HSE06 hybrid DFT predicts that HfFe4Zr in F-43m (+2% uniaxial strain along [001]) has an electronic density of states near the Fermi level (within about 0.2 eV) of 0.371 states/eV per atom, a spin polarisation near the Fermi level of 22.05 % and a maximum atom-resolved spin moment of 2.773 Bohr magnetons.

vdW-DF-C09 gives Y3ZrIr2Rh2 in P4mm an electronic density of states near the Fermi level (within about 0.2 eV) of 0.507 states/eV per atom.

r2SCAN+rVV10 predicts that Ti5Ru4Al in P4/mmm has an electronic density of states near the Fermi level (within about 0.2 eV) of 0.486 states/eV per atom.

r2SCAN meta-GGA gives Zn2Pt4Sc3 in C2/m an electronic density of states near the Fermi level (within about 0.2 eV) of 0.410 states/eV per atom, an isotropic shear modulus μ (Hill approximation) of 41.26 GPa, a polycrystalline Young's modulus (Hill) of 111.7 GPa, a Poisson's ratio ν_H in the Hill approximation of 0.353, a longitudinal sound velocity v_l (polycrystalline) of 3.997 km s⁻¹ and a speed of sound (shear waves, polycrystal) of 1.902 km s⁻¹.

HSE06 hybrid DFT predicts that ScHfAu4Si2 in Amm2 has an electronic density of states near the Fermi level (within about 0.2 eV) of 0.222 states/eV per atom.

DFT (PBEsol) predicts that CoCa2O3 in Immm has an electronic density of states near the Fermi level (within about 0.2 eV) of 0.522 states/eV per atom, a spin polarisation near the Fermi level of -76.18 % and a maximum atom-resolved spin moment of 0.997 Bohr magnetons.

AM05 predicts that Al2Nb5Ti in P-4m2 has an electronic density of states near the Fermi level (within about 0.2 eV) of 1.534 states/eV per atom.

v2-sregTM predicts that AlIn2As3 in Cm (same cell size and shape as In2AlSb3) (remark: doubtful) has an electronic density of states near the Fermi level (within about 0.2 eV) of 0.341 states/eV per atom.